DFT results

When Ag2Al2SSe3 (C2) is calculated with HSE06, the max. Γ phonon freq. (computed cell) is 419.1 cm⁻¹.

We ran MACE-MPA-0 (machine-learned potential) on MgGeAs2O8 (C2/m) and found that its max. Γ phonon freq. (computed cell) is 903.4 cm⁻¹.

When PbZrO3 (R-3) is calculated with PBEsol, the max. Γ phonon freq. (computed cell) is 631.5 cm⁻¹.

We ran PET-OMat-S (machine-learned potential) on intermetallic CrRu3 (Pm-3m) and found that its max. Γ phonon freq. (computed cell) is 223.8 cm⁻¹.

When Al2Te2BrI (P1) is calculated with HSE06+D3(BJ), the max. Γ phonon freq. (computed cell) is 449.3 cm⁻¹.

We ran HISS on CaZnW2O8 (I-4) and found that its max. Γ phonon freq. (computed cell) is 971.3 cm⁻¹.

When metacinnabar (HgS) is calculated with PBEsol, the max. Γ phonon freq. (computed cell) is 170.0 cm⁻¹.

When Cs2CaS2 (Ibam) is calculated with r²SCAN, the max. Γ phonon freq. (computed cell) is 309.2 cm⁻¹.